## KCu4P3 in R-3m, rhombohedral
DFT-PBEsol results
volume: 16.9 Å³ per atom